ZrNF (No. 14) | r2SCAN meta-GGA | density ρ 5.43 g/cm3 | E_compound − E_competing phases -100 meV/atom | E_coh per atom 6.62 eV atom⁻¹
lanthanum iron antimonide (LaFe4Sb12) (No. 204) | r2SCAN meta-GGA | density ρ 7.84 g/cm3 | E_compound − E_competing phases 46 meV/atom | E_coh per atom 3.26 eV atom⁻¹ | density of states at the Fermi level 0.23 per eV per atom
scandium rhodium boride (ScRh3B2) (No. 191) | r2SCAN meta-GGA | density ρ 8.28 g/cm3 | E_compound − E_competing phases 23 meV/atom | E_coh per atom 6.16 eV atom⁻¹ | density of states at the Fermi level 0.36 per eV per atom
In2MgGeN4 (No. 7) | r2SCAN meta-GGA | density ρ 5.87 g/cm3 | E_compound − E_competing phases 12 meV/atom | E_coh per atom 4.10 eV atom⁻¹
Zn4BaGeAs2 (No. 123) | r2SCAN meta-GGA | density ρ 6.13 g/cm3 | E_coh per atom 2.66 eV atom⁻¹ | density of states at the Fermi level 0.107 per eV per atom
Ba2TeCl2 (Pnma) | r2SCAN meta-GGA | density ρ 4.28 g/cm3 | E_coh per atom 4.26 eV atom⁻¹
K2S3O6 (Pnma) | r2SCAN meta-GGA | density ρ 2.33 g/cm3 | E_compound − E_competing phases 41 meV/atom | E_coh per atom 4.11 eV atom⁻¹ [experimental value: density 2.308 g/cm³]
niobium aluminum boride (Nb2AlB6) (No. 191) | r2SCAN meta-GGA | density ρ 5.68 g/cm3 | E_compound − E_competing phases 43 meV/atom | E_coh per atom 6.47 eV atom⁻¹ | density of states at the Fermi level 0.28 per eV per atom
Al2SnTe (I-42d) | r2SCAN+rVV10 | density ρ 4.15 g/cm3 | E_compound − E_competing phases 82 meV/atom | E_coh per atom 3.50 eV atom⁻¹
RbNiCoF6 (Imma) | r2SCAN+U | density ρ 3.97 g/cm3 | E_compound − E_competing phases 12 meV/atom
cesium strontium hydride (CsSrH3) (No. 221) | r2SCAN meta-GGA | density ρ 3.23 g/cm3
antiperovskite TlTi3C | r2SCAN meta-GGA | density ρ 7.83 g/cm3 | E_compound − E_competing phases 15 meV/atom | E_coh per atom 5.28 eV atom⁻¹ | density of states at the Fermi level 0.58 per eV per atom